Computed values

α-In2Se3-type Al2SeTe2 monolayer ordered Se-Al-Te-Al-Te upward, the polar form is the one with its fourfold metal below, lowest form kept from a search in a 1×1 cell, on the polar form's lattice, space group P3m1 | r2SCAN+rVV10 (remark: not checked against measurements; only roughly relaxed, and may have returned to the polar or another known form) | energy relative to the polar form: -9.00 meV per 5-atom cell | magnitude of the electrostatic potential step across it: 1.36 V | thickness between its outer atomic planes: 6.68 Å